Computed values

Compound, Symmetry, Case, Method, Remark, net magnetic moment μ [μB/atom], experimental value
orthorhombic Al1 Ga2 Gd3 Pd3, Amm2, -, GGA-PBEsol, -, 2.38, -
tetragonal Cu12 Fe1 In3, P4/mmm, uniaxially strained by +3% along [100], HSE, "doubtful: the run may have ended in a false, metastable or unconverged electronic or spin state", 0.18, -
trigonal S5 Te1 V1 W2, P3m1, using the W2ZrS5Te cell parameters, HSE06+D3(BJ), -, 0.12, -
trigonal Hf1 Re1 S2 Se2, P-3m1, -, rVV10, -, 0.14, -
fcc Fe, -, "-1.5% strain along [110], no Poisson relaxation", r²SCAN, -, 2.79, "Fe (fcc, Fm-3m): saturation moment per atom = 2.5 μB (film, metastable fcc, epitaxial, high-spin, lattice constant 3.65 A)"
cubic Fe1 In1 Rh2, Fm-3m, -, SOGGA, -, 1.06, -
monoclinic Br12 Os1 S2, C2/m, under an applied pressure of 1 GPa, rVV10, -, 0.13, -
InMnVH6, P312, -, PBEsol+SOC, -, 0.11, -
rhombohedral C6H18Cr2N12, R-3, under an applied pressure of 2 GPa, HSE, -, 0.16, -
trigonal Cl6 Ga1 In1 Mn1, P312, antiferromagnetic order between adjacent (0001) planes, r²SCAN, -, 0.00, -
cubic Co7 Mn1, Fm-3m, under an applied pressure of 9 GPa, GGA-PBEsol, -, 1.35, -
MnGe, P213, spins up-up-down-down, rMGGAC, -, 0.00, "MnGe (B20, P213): saturation moment per atom = 0.95 μB (in a saturating field, 5 K, approximate; field-induced technical saturation above about 13 T, helimagnet, magnetization curves)"
CoRh4, I4/m, on the lattice of IrRh4, BLYP, -, 0.56, -
triclinic C20H12N4NiS8, P-1, under an applied pressure of 1 GPa, HISS, -, 0.04, -
orthorhombic Hg1 S2 V1, Pmc21, FM, HSE06+D3(BJ), -, 0.31, -
trigonal Pt1 Se6 Sn1 V1, P3m1, -, rev-vdW-DF2, -, 0.14, -
monoclinic Fe2 Ni5 Pd2, C2/m, "(010)-plane biaxial strain: +3%, cell clamped out of plane", HSE, -, 1.29, -
mu-Nb6Co7, R-3m, under an applied pressure of 10 GPa, GGA-PBEsol, -, 0.04, -
tetragonal Al3 Co4 Si1, P4/mmm, -, PBEsol+SOC, -, 0.14, -
Mo4ReS9Te, Cm, -, r2SCAN+D3(BJ), -, 0.04, -
Co2AgPd, P21/m, -, HSE, -, 1.11, -
Mo3Co2Ni, P-6m2, on the lattice of Mo3Ru2Ni, WC, -, 0.19, -
LiMnAu2, Fm-3m, spins up-up-down-down, LDA, -, 0.00, -
tetragonal Cu6 Fe2 S8 Zr1, P-4m2, -, GGA-PBEsol, not the ground state, 0.29, -